According to DFT-PBEsol, an ultrathin sheet of InLuAsCl (remark: doubtful) has an ionization potential of 4.88 eV.

According to SCAN, an ultrathin sheet of GaTe has an ionization potential of 5.47 eV.

At the DFT-PBEsol level, an ultrathin sheet of Sn<sub>2</sub>ZrS<sub>3</sub>Se<sub>3</sub> (remark: doubtful) shows an ionization potential of 6.05 eV.

According to PBE+rVV10L, an ultrathin sheet of GeSb<sub>2</sub>Se<sub>2</sub>Te<sub>2</sub> (remark: doubtful) has an ionization potential of 5.63 eV.

According to DFT-r2SCAN, an ultrathin sheet of Mo<sub>2</sub>ZrO<sub>8</sub> has an ionization potential of 9.20 eV.

According to LAK, an ultrathin sheet of BiOI (uniaxial strain ε<sub>xx</sub> = +2%, x ∥ shortest lattice vector) has an ionization potential of 6.49 eV.

According to optB88-vdW, an ultrathin sheet of MoO<sub>2</sub>Br<sub>2</sub> (in-plane ε<sub>xx</sub> = ε<sub>yy</sub> = +1%) has an ionization potential of 6.76 eV.

According to revPBE, a sheet of Sb2Te3 has an ionization potential of 4.95 eV.